- IrGe [Pnma, no. 62]: WC density of states within about 0.2 eV of the Fermi level 0.568 states/eV per atom
- Tl2MgCl2I2 [I4/mmm], at 1.5 GPa: hybrid DFT (HSE06) bulk modulus 29 GPa
- MgTe [F-43m], -4.5% uniaxial strain along [111], other dimensions held: PET-MAD-S 1.6 (machine-learned potential) energy relative to the unstrained cell 13.12 meV/atom, uniaxial stress, positive in tension -2.799 GPa
- Cd4MgHgBe2Te8 [Imm2], +3.6% shear strain between [001] and [010]: hybrid DFT (HSE06) mean electron mass 0.13 m_e
- PtCo5NbTi [Pmm2, no. 25]: DFT-PBEsol (remark: doubtful: the average over energy may be far from the value at the Fermi level itself, and can even change the other way) density of states within about 0.2 eV of the Fermi level 0.947 states/eV per atom
- beta-Cu2As2O7: DFT (r2SCAN) largest spin moment on one atom 0.706 μB
- RbIBr2 [R-3m, no. 166], [0001] axis strained uniaxially by +1.2%: DFT (r2SCAN) mean electron mass 0.85 m_e
- Sn2CuNi8In [P3m1, no. 156]: hybrid DFT (HSE06) energy of formation -0.1 eV/atom
- Al4RhNi2 [R-3m, no. 166]: N12 volume 13 Å³/atom
- Ti3Sr2O8 [C2/m, no. 12]: DFT-PBEsol volume 13 Å³/atom
- PdTeSe [P-3m1, no. 164]: vdW-DF-cx density of states within about 0.4 eV of the Fermi level 0.463 states/eV per atom
- Cd3Ru2Y [P6/mmm, no. 191]: hybrid DFT (HSE06) theoretical band gap 0.0 eV
- GeSn3S6Te2 [P3m1]: r2SCAN+D3(BJ) volume 24 Å³/atom
- Cu2CoAl2 [I4/mmm, no. 139]: DFT (LDA) density of states within about 0.2 eV of the Fermi level 0.411 states/eV per atom, spin polarisation near the Fermi level 0.91 %, largest spin moment on one atom 0.247 μB
- SnCr [P213, no. 198]: DFT-PBEsol (remark: not the ground state) density 8.455 g/cm³, mean distance to the nearest neighbour 2.642 Å, lattice constant a 5.119 Å, mean distance from the Sn site to its 13 nearest neighbours 2.941 Å
- Ag2Nb [Immm, no. 71]: DFT (LDA) density of states within about 0.2 eV of the Fermi level 0.480 states/eV per atom, mean Fermi velocity 3.980 10⁵ m/s
- PbTa5 [Cmmm, no. 65]: PET-MAD-S 1.6 (machine-learned potential) bulk modulus 161 GPa
- RuRe3 [Imm2, no. 44], [001] axis strained uniaxially by -2.4%: PET-OMat-S (machine-learned potential) volume 15 Å³/atom
- Al2CoPt2MnTi2 [P-4m2, no. 115]: N12 energy of formation -0.8 eV/atom
- ordered PbS0.25Se0.75 [Cmmm, no. 65]: PET-OMat-S (machine-learned potential) volume 29 Å³/atom
- chalcopyrite InAgS2, +2.25% biaxial strain parallel to (001), zero out-of-plane strain: PET-OMAD-S (machine-learned potential) energy relative to the unstrained cell 9.089 meV/atom, mean in-plane stress, positive in tension 2.558 GPa
- RuCaC [P4/nmm, no. 129], under 6 GPa: PBEsol+DMFT largest lasting moment of a d shell in the paramagnet 0.000 μB, largest instantaneous moment of a d shell 1.480 μB, mass enhancement of the quasiparticles 1.049
- InBa2Te4 [P21/m, no. 11]: PET-OMAD-S (machine-learned potential) energy of formation -1.1 eV/atom
- In4GaP4Bi [R3m, no. 160], -2% (0001) biaxial strain: GFN1-xTB (tight binding) volume 27 Å³/atom